DFT results

r2SCAN meta-GGA run on near-interfacial H_i defect in an a-La2O3/a-HfO2 stack, 0.7 Å into the amorphous La2O3 from interface 1, bonded to 1 O at charge +1, bonded to 1 Hf + 2 La at charge -1 (remark: one site in one model; shallow levels aren't counted; its depth differs with its charge) finished: equilibrium trap charge state with EF at Ev of a-La2O3 = 1 e, stable charge state with the Fermi level at the conduction band minimum of a-La2O3 = -1 e
r2SCAN meta-GGA run on near-interfacial H_i defect in an a-La2O3/a-SiO2 stack, 3.1 Å into the amorphous La2O3 from interface 1, bonded to 1 La + 1 O at charge +1, bonded to 3 La at charge -1 (remark: one site in one model; shallow levels aren't counted) finished: equilibrium trap charge state with EF at Ev of a-La2O3 = 1 e, stable charge state with the Fermi level at the conduction band minimum of a-La2O3 = -1 e